* LiSnO3 (space group #99): PBEsol density of states within about 0.2 eV of the Fermi energy 0.690 states/eV per atom
* HfN (space group #225), on the lattice of NbN: optB88-vdW density of states within about 0.2 eV of the Fermi energy 0.279 states/eV per atom, Fermi-surface average of v_F 11.71 10⁵ m/s
* TbTe2 (space group P4/nmm): WC density of states within about 0.2 eV of the Fermi energy 2.366 states/eV per atom, spin polarization around the Fermi energy -92.88 %, highest spin moment of any atom 5.720 μB
* ZrN (space group #194), on the lattice of TaN: LDA density of states within about 0.2 eV of the Fermi energy 0.452 states/eV per atom, Fermi-surface average of v_F 5.415 10⁵ m/s
* Fe3Co5 (space group #25): LDA density of states within about 0.2 eV of the Fermi energy 1.046 states/eV per atom, spin polarization around the Fermi energy -68.60 %, highest spin moment of any atom 2.628 μB
* Ti2NbTa2C5 (space group R3m), +1% biaxial strain in the (10-10) plane: revPBE density of states within about 0.2 eV of the Fermi energy 0.311 states/eV per atom
* B2 InY (space group Pm-3m), on the lattice of MgY: PBEsol density of states within about 0.2 eV of the Fermi energy 0.546 states/eV per atom, Fermi-surface average of v_F 4.415 10⁵ m/s
* Cd2AsCl (space group #166), at 6 GPa: PBE+D3(BJ) density of states within about 0.2 eV of the Fermi energy 0.200 states/eV per atom, Fermi-surface average of v_F 6.165 10⁵ m/s
* fluorite-type CoSi2 (space group #225), -0.75% biaxial strain in the (110) plane: vdW-DF2 density of states within about 0.2 eV of the Fermi energy 0.392 states/eV per atom, Fermi-surface average of v_F 6.785 10⁵ m/s, energy difference ΔE with respect to the unstrained lattice 1.179 meV per atom, mean in-plane normal stress in the tension-positive convention -1.942 GPa
* MnCoAgSn (space group #216), +1.6% uniaxial strain along [111], other dimensions held: WC density of states within about 0.2 eV of the Fermi energy 0.808 states/eV per atom, Fermi-surface average of v_F 3.705 10⁵ m/s, spin polarization around the Fermi energy -38.89 %, highest spin moment of any atom 3.435 μB
* ZrTi3Si2Ge2 (space group #6): PBE density of states within about 0.2 eV of the Fermi energy 0.370 states/eV per atom
* HfWN (space group #157), +2.4% biaxial strain in the (11-20) plane: r²SCAN density of states within about 0.2 eV of the Fermi energy 0.278 states/eV per atom, mean in-plane normal stress in the tension-positive convention 11.50 GPa